Computed values

monoclinic InGaAl3Sb5(010) slab [Cm, #8], 8.8 Å thick layer
functional: GGA-PBEsol
electron affinity (EA): 4.10 eV

tetragonal La5Pd2Au [I4/mcm, #140], neutral vacancy on the Au sublattice, 32 atoms per supercell
functional: HSE12s
DOS near EF (about ±0.4 eV): 0.953 states/eV per atom

Pd2Au4In3, (001) slab, roughly 8 angstroms thick, using the ordered phase's crystallographic axes
functional: GGA-PBEsol
E_vac − EF: 4.70 eV

tetragonal MgTi2Pt2(100) slab [P4/mbm, #127], 7.5 Å thick layer
functional: PET-OMAD-S (machine-learned potential)
surface energy γ: 2.10 J m⁻²

hexagonal CaRu6P4 [P-6m2, #187], neutral vacancy on the P sublattice (6-fold site), 33 atoms per supercell
functional: r2SCAN-L
DOS near EF (about ±0.4 eV): 0.729 states/eV per atom

monoclinic K2ZrF6 [C2/c, #15], neutral interstitial K, 54 atoms per supercell
functional: GGA-PBEsol
M_tot per cell: 1 Bohr magnetons
highest spin moment of any atom: 0.166 Bohr magnetons

trigonal Nb3Mn5Co3Al [P3m1, #156], neutral Al on the Nb site (next to 3 Al, 6 Co, 6 Mn and 1 Nb), 36 atoms per supercell
functional: rev-vdW-DF2
DOS near EF (about ±0.4 eV): 1.217 states/eV per atom
spin polarization P close to the Fermi level: -1.55 %
highest spin moment of any atom: 0.610 Bohr magnetons

orthorhombic Ca6Pd5Ag(010) slab [Cmmm, #65], 22.3 Å thick layer
functional: LDA
remark: doubtful
DOS near EF (about ±0.2 eV): 0.302 states/eV per atom

rhombohedral CaGe2As2 [R-3m, #166], nanosheet, 3-layer
functional: HSE
remark: doubtful: the gap is so narrow that the bands may be crossed or inverted
calculated band gap: 0.11 eV

tetragonal MnIr8 [I4/mmm, #139], Fe on the Ir site (next to 10 Ir and 2 Mn), 1 out of 24
functional: r²SCAN
remark: doubtful
energy of substitution: 0.00 eV

Na2CaPbCl6 [R3], S substituting for Cl (site 2 of 2), 1 in 18
functional: GGA-PBEsol
energy of substitution: 3.06 eV

tetragonal La2NBi(100) slab [P4/nmm, #129], 7.2 Å thick layer
functional: BEEF-vdW
remark: doubtful: so small a gap may close between the k-points
calculated band gap: 0.02 eV